{"formula": "VNbO4", "sg": "C2/c", "xc": "HSE06", "remark": "doubtful", "computed largest gap near EF [eV]": 1.772}
{"formula": "InGa4Sb5", "sg": "I-4", "xc": "HSE06", "computed largest gap near EF [eV]": 0.612, "computed occupied-unoccupied gap [eV]": 0.612}
{"formula": "In2Ga3Al2P7", "sg": "R3m", "xc": "HSE06", "computed largest gap near EF [eV]": 1.844, "computed occupied-unoccupied gap [eV]": 1.844}
{"formula": "InGa6P7", "sg": "P1", "case": "Ge_P center (site 4 of 4), 1 out of 21", "xc": "PBEsol", "computed largest gap near EF [eV]": 1.347, "computed occupied-unoccupied gap [eV]": 0.000}